| Compound | Theory | Remark | Substitution energy (Cu taken from solid Cu, Rh returned to solid Rh) [eV] | Segregation energy (from the like site 4.3 Å deep, negative if this site is favored) [eV] |
|---|---|---|---|---|
| Cu_Rh defect 2.3 Å beneath the Al/Rh-terminated (110) surface of RhAl | BEEF-vdW on rescaled rev-vdW-DF2 geometries | the same calculation in rev-vdW-DF2 missed its lab check on pure metals | 1.64 | -0.38 |